DFT results

## NbN(10-10) [P-6m2] on top of Cs2ZrCl6(100) [Fm-3m]
r2SCAN+rVV10 results
shortest interatomic distance across the interface: 3.17 Å
interface dipole Δ: 0.299 eV

## HfSi(210) [Pnma] on top of 4H SiC(11-20)
r2SCAN+rVV10 results
shortest interatomic distance across the interface: 1.96 Å
interface dipole Δ: -0.314 eV

## R32 Ni3Se2(01-12) on Pmn21 Cu2ZnSiS4(010)
r2SCAN+rVV10 results
shortest interatomic distance across the interface: 2.40 Å
interface dipole Δ: -0.138 eV

## P63/mmc Be(0001) on R32 Ga7Te10(01-12)
r2SCAN+rVV10 results
shortest interatomic distance across the interface: 2.35 Å
interface dipole Δ: 0.419 eV

## Rh(111) [Fm-3m] on top of NaI(110) [Fm-3m], coincidence cell 4
r2SCAN+rVV10 results
shortest interatomic distance across the interface: 2.69 Å
interface dipole Δ: 1.62 eV

## FePt(101) [P4/mmm] on top of LaAlO3(0001) [R-3c], coincidence cell 2
r2SCAN+rVV10 results
shortest interatomic distance across the interface: 1.94 Å
interface dipole Δ: 1.87 eV

## YGe3(010) [Cmcm] on top of Ca3Ti2O7(100) [Cmc21]
r2SCAN+rVV10 results
shortest interatomic distance across the interface: 2.17 Å
interface dipole Δ: 1.50 eV

## I41/amd Sn(100) on I4/mcm KInTe2(100)
r2SCAN+rVV10 results
shortest interatomic distance across the interface: 3.27 Å
interface dipole Δ: -0.0962 eV

## Fm-3m InTe(111) on P2/c GdTaO4(001)
r2SCAN+rVV10 results
shortest interatomic distance across the interface: 2.37 Å
interface dipole Δ: -0.101 eV

## Au(111) [Fm-3m] on top of Si(111) [Fd-3m]
r2SCAN+rVV10 results
shortest interatomic distance across the interface: 2.38 Å
interface dipole Δ: 0.278 eV

## ZrRu(100) [Pm-3m] on top of PdSe(001) [P42/mbc]
r2SCAN+rVV10 results
shortest interatomic distance across the interface: 2.58 Å
interface dipole Δ: -0.862 eV

## Pa-3 PdAs2(110) on Pn-3m Ag2O(110)
r2SCAN+rVV10 results
shortest interatomic distance across the interface: 1.73 Å
interface dipole Δ: 0.332 eV

## ZnTe(110) [F-43m] on top of Cu2O(110) [Pn-3m]
r2SCAN+rVV10 results
shortest interatomic distance across the interface: 1.99 Å

## Pm-3m HfIr3(110) on R-3m Bi2Te3(0001)
r2SCAN+rVV10 results
shortest interatomic distance across the interface: 2.66 Å
interface dipole Δ: -0.0657 eV

## Li(100) [Im-3m] on top of Sr4As2O(001) [I4/mmm]
r2SCAN+rVV10 results
shortest interatomic distance across the interface: 2.86 Å
interface dipole Δ: 1.21 eV

## Fm-3m ThN(100) on P4/nmm LaCuOS(001)
r2SCAN+rVV10 results
shortest interatomic distance across the interface: 1.99 Å
interface dipole Δ: -1.02 eV

## I41md NbAs(103) on F-43m BeTe(110)
r2SCAN+rVV10 results
shortest interatomic distance across the interface: 2.25 Å
interface dipole Δ: 0.324 eV

## TiSi(001) [Pnma] on top of CaWO4(112) [I41/a]
r2SCAN+rVV10 results
shortest interatomic distance across the interface: 1.98 Å
interface dipole Δ: 0.108 eV

## Fm-3m Ca(111) on P-3m1 La2O2S(0001), fit 2
r2SCAN+rVV10 results
shortest interatomic distance across the interface: 2.28 Å
interface dipole Δ: 1.14 eV

## NiAl(110) [Pm-3m] on top of TaN(10-10) [P-62m], coincidence cell 2
r2SCAN+rVV10 results
shortest interatomic distance across the interface: 1.93 Å

## ZrB2(0001) [P6/mmm] on top of YFeO3(110) [Pnma]
r2SCAN+rVV10 results
shortest interatomic distance across the interface: 2.15 Å
interface dipole Δ: 0.277 eV

## R-3c LaAlO3(01-12) on Pnma MoO3(100)
r2SCAN+rVV10 results
shortest interatomic distance across the interface: 2.67 Å

## NiSi(111) [Pnma] on top of Bi2O2Se(101) [I4/mmm], coincidence cell 2
r2SCAN+rVV10 results
shortest interatomic distance across the interface: 1.99 Å
interface dipole Δ: 1.11 eV

## Pd(110) [Fm-3m] on top of InGaZnO4(11-20) [R3m]
r2SCAN+rVV10 results
shortest interatomic distance across the interface: 2.03 Å
interface dipole Δ: 0.0413 eV

## Fm-3m Pt(111) on Pca21 HfO2(210)
r2SCAN+rVV10 results
shortest interatomic distance across the interface: 2.01 Å
interface dipole Δ: 0.657 eV

## Pt5Se4(001) [P21/c] on top of Ag2O(110) [Pn-3m]
r2SCAN+rVV10 results
shortest interatomic distance across the interface: 2.16 Å
interface dipole Δ: 1.00 eV

## Ni(111) [Fm-3m] on top of CdSe(10-10) [P63mc]
r2SCAN+rVV10 results
shortest interatomic distance across the interface: 2.40 Å
interface dipole Δ: 0.241 eV

## IrF3(0001) [R-3c] on top of AlPO4(0001) [P3121]
r2SCAN+rVV10 results
shortest interatomic distance across the interface: 1.76 Å
interface dipole Δ: -0.533 eV

## Fm-3m Cu(110) on P6/mmm Li3N(10-10)
r2SCAN+rVV10 results
shortest interatomic distance across the interface: 2.19 Å
interface dipole Δ: 3.06 eV

## LiCoO2(10-14) [R-3m] on top of Si(111) [Fd-3m], coincidence cell 4
r2SCAN+rVV10 results
shortest interatomic distance across the interface: 1.73 Å

## TaO2(100) [P42/mnm] on top of AlF3(0001) [R-3c], coincidence cell 3
r2SCAN+rVV10 results
shortest interatomic distance across the interface: 1.89 Å
interface dipole Δ: -2.26 eV

## Fm-3m Pt(111) on R-3m RbLaO2(0001)
r2SCAN+rVV10 results
shortest interatomic distance across the interface: 3.35 Å
interface dipole Δ: 4.03 eV